DFT results

[HSE06 + spin-orbit coupling] monoclinic Ba2TeO5 (C2/c, No. 15), hole transport (remark: The holes are so heavy that they may hop rather than move in bands, which the calculation assumes): Seebeck coefficient at 600 K and a carrier concentration of 1e+18 cm⁻³ = 829 μV K⁻¹, Seebeck coefficient at 600 K and a carrier concentration of 1e+19 cm⁻³ = 631 μV K⁻¹, Seebeck coefficient at 600 K and a carrier concentration of 1e+20 cm⁻³ = 433 μV K⁻¹, Seebeck coefficient at 600 K and a carrier concentration of 1e+21 cm⁻³ = 237 μV K⁻¹
[r2SCAN + spin-orbit coupling] monoclinic Bi3SeS3 (P21/m, No. 11), hole transport (remark: The undoped crystal's own electrons and holes change the coefficient by 10 μV/K or more up to 10²¹ per cm³ at 300 K, up to 10²¹ at 600 K and up to 10²¹ at 900 K, and the second set's often at heavier doping and lower temperature too. Those values, of which some even have their sign reversed, hang on the overlap, and on giving electrons and holes the same relaxation time. r2SCAN can close a real gap. HSE06 gives these bands no gap): Seebeck coefficient at 600 K and a carrier concentration of 1e+18 cm⁻³ = -7 μV K⁻¹, Seebeck coefficient at 600 K and a carrier concentration of 1e+19 cm⁻³ = -7 μV K⁻¹, Seebeck coefficient at 600 K and a carrier concentration of 1e+20 cm⁻³ = -7 μV K⁻¹, Seebeck coefficient at 600 K and a carrier concentration of 1e+21 cm⁻³ = -16 μV K⁻¹
[r2SCAN + spin-orbit coupling] trigonal ordered InSe0.5S0.5 (P3m1, No. 156), hole transport (remark: The undoped crystal's own electrons and holes change the coefficient by 10 μV/K or more up to 10¹⁸ per cm³ at 900 K, and the second set's often at heavier doping and lower temperature too. Those values hang on the gap, and on giving electrons and holes the same relaxation time. r2SCAN usually makes a gap too narrow. HSE06 gives these bands a gap of 1.04 eV): Seebeck coefficient at 600 K and a carrier concentration of 1e+18 cm⁻³ = 590 μV K⁻¹, Seebeck coefficient at 600 K and a carrier concentration of 1e+19 cm⁻³ = 394 μV K⁻¹, Seebeck coefficient at 600 K and a carrier concentration of 1e+20 cm⁻³ = 205 μV K⁻¹, Seebeck coefficient at 600 K and a carrier concentration of 1e+21 cm⁻³ = 65 μV K⁻¹
[HSE06 + spin-orbit coupling] orthorhombic TaRhGe (Pnma, No. 62), hole transport: Seebeck coefficient at 600 K and a carrier concentration of 1e+18 cm⁻³ = 12 μV K⁻¹, Seebeck coefficient at 600 K and a carrier concentration of 1e+19 cm⁻³ = 13 μV K⁻¹, Seebeck coefficient at 600 K and a carrier concentration of 1e+20 cm⁻³ = 16 μV K⁻¹, Seebeck coefficient at 600 K and a carrier concentration of 1e+21 cm⁻³ = 27 μV K⁻¹
[HSE06 + spin-orbit coupling] rhombohedral CuGePS (R3m, No. 160), conduction electrons: Seebeck coefficient at 600 K and a carrier concentration of 1e+18 cm⁻³ = -549 μV K⁻¹, Seebeck coefficient at 600 K and a carrier concentration of 1e+19 cm⁻³ = -369 μV K⁻¹, Seebeck coefficient at 600 K and a carrier concentration of 1e+20 cm⁻³ = -185 μV K⁻¹, Seebeck coefficient at 600 K and a carrier concentration of 1e+21 cm⁻³ = -69 μV K⁻¹
[r2SCAN + spin-orbit coupling] Ba2Zr7O16 (R-3), holes: Seebeck coefficient at 600 K and a carrier concentration of 1e+18 cm⁻³ = 749 μV K⁻¹, Seebeck coefficient at 600 K and a carrier concentration of 1e+19 cm⁻³ = 551 μV K⁻¹, Seebeck coefficient at 600 K and a carrier concentration of 1e+20 cm⁻³ = 355 μV K⁻¹, Seebeck coefficient at 600 K and a carrier concentration of 1e+21 cm⁻³ = 178 μV K⁻¹
[r2SCAN + spin-orbit coupling] cubic ordered Cd0.25Zn0.75S (P-43m, No. 215), conduction electrons: Seebeck coefficient at 600 K and a carrier concentration of 1e+18 cm⁻³ = -372 μV K⁻¹, Seebeck coefficient at 600 K and a carrier concentration of 1e+19 cm⁻³ = -185 μV K⁻¹, Seebeck coefficient at 600 K and a carrier concentration of 1e+20 cm⁻³ = -59 μV K⁻¹
[HSE06 + spin-orbit coupling] orthorhombic BaZn2Sb2 (Pnma, No. 62), hole transport: Seebeck coefficient at 600 K and a carrier concentration of 1e+18 cm⁻³ = -48 μV K⁻¹, Seebeck coefficient at 600 K and a carrier concentration of 1e+19 cm⁻³ = 14 μV K⁻¹, Seebeck coefficient at 600 K and a carrier concentration of 1e+20 cm⁻³ = 110 μV K⁻¹